Simulation summary

Compound, Space group, System, Theory, Remark, Result
hexagonal Mn3Ge, P6_3/mmc, dilute limit of Mo doping, r2SCAN meta-GGA, it replaces Mn, ΔH_sol at saturation 0.16 eV; solute misfit volume 8.2 Å³ per solute atom; impurity moment μ_imp 0.3 μB
β-ZnP2, P2_1/c, "missing Zn atom, 4e Wyckoff site, (x, y, z) = (0.08, 0.25, 0.39)", HSE06 hybrid DFT, further charges may be stable, emission FWHM at 300 K for hole capture in charge state -2 0.19 eV
zincblende AlAs, -, interstitial As, r²SCAN with HSE06 band edges, further charges may be stable, (3+/+) defect level above the top of the valence band 0.17 eV; (3+/+) defect level below the bottom of the conduction band 1.92 eV; (0/−) defect level above the top of the valence band 1.15 eV; (0/−) defect level below the bottom of the conduction band 0.95 eV
MgSO4, Cmcm, "N-for-O substitution, 8g (0.23, 0.46, 0.25)", r²SCAN with HSE06 band edges, further charges may be stable, (0/−) defect level above the top of the valence band 3.08 eV; (0/−) defect level below the bottom of the conduction band 4.70 eV
antiperovskite SnFe3C, Pm-3m, "(110) surface plane, top layer FeSnC, then 2 Fe", r2SCAN meta-GGA, -, work function Φ 4.82 eV
2H-WSe2, P63/mmc, N on Se's site next to a vacancy of W, HSE06 hybrid DFT, N_Se–v_W(0) is lower with its parts further apart; at or just beyond a band edge in HSE06, (+/0) defect level above the top of the valence band -0.07 eV; (+/0) defect level below the bottom of the conduction band 1.52 eV
tetragonal TiSrO3, I4/mcm, Li-for-Sr substitution, HSE06 hybrid DFT, "By its imaginary polar vibration the perfect crystal would distort at 0 K, and these numbers are for the undistorted form", (+/−) defect level above the top of the valence band 0.66 eV; (+/−) defect level below the bottom of the conduction band 2.73 eV
Cd(XeF2)(BF4)2, P21/c, -, r²SCAN+rVV10, -, E_exf per unit area 19.4 meV/Å²; E_exf per atom 27 meV per atom; single-layer ionisation potential 8.71 eV